First-principles data

When Eu1 N4 P1 Zn2 (space group I-42m, No. 121) is calculated with r2SCAN, the magnetisation μ<sub>0M</sub> is 0.75 T and the degree of spin polarisation at the Fermi energy is 99 %. We ran r2SCAN+rVV10 on Cl6 Ga1 Li1 Rb2 (space group P-3m1, No. 164) and found that its m<sub>h</sub> (∥ ab) is 1.8 m_e and its m*<sub>h</sub>,∥c is 3.0 m_e. When F8 In2 Mn1 (space group C2/m, No. 12) is calculated with r2SCAN+U, the shear modulus of elasticity is 31.9 GPa, the elastic modulus is 84.8 GPa, the transverse contraction ratio is 0.33, the D<sub>calc</sub> is 4.90 g/cm3, the inverse volume compressibility is 72.6 GPa and the universal elastic anisotropy index is 2.8. We ran r2SCAN on NdZn (space group Pm-3m) and found that its absorption cross section per unit volume of a small sphere in water from 400 to 700 nm is 16 μm²/μm³ and its absorption cross section per unit volume of a small sphere in water from 700 to 1350 nm is 5.0 μm²/μm³. We ran r2SCAN on Mo3 O12 Y2 (space group Pba2, No. 32) and found that its enthalpy of formation is -2.72 eV per atom. We ran r2SCAN on Au1 Ga2 Y1 (space group Cmcm, No. 63) and found that its bare plasma frequency ω<sub>pl</sub> is 4.10 eV, its Fermi velocity v<sub>F</sub> (rms) is 5.90 ×10⁵ m/s, its electrical resistivity times electron MFP is 19.6 ×10⁻¹⁶ Ω m², its minimum plasma frequency is 3.85 eV, its max. plasma freq. is 4.53 eV and its figure of merit ρλ along the optimal transport axis is 15.5 ×10⁻¹⁶ Ω m². When Sr6YGa(BO3)6 (space group R-3) is calculated with r2SCAN shifted to the HSE06 gap, the direct absorption onset at α = 1 μm⁻¹ is 7.18 eV, the calculated absorption threshold measured from the band-gap energy is 0.65 eV, the direct absorption onset at α = 10 μm⁻¹ is 7.57 eV, the linear absorption coefficient (direct transitions, 589 nm) is 0.00 per μm and the maximum theoretical PV efficiency for a 0.5-micrometer-thick absorber (direct absorption only) is 0.0 %. We ran r2SCAN on Rh3 Y1 (space group P6<sub>3</sub>/mmc, No. 194) and found that its ⟨V<sub>Bader</sub>⟩(Y) is 14.6 Å^3 and its ⟨V<sub>Bader</sub>⟩(Rh) is 17.9 Å^3.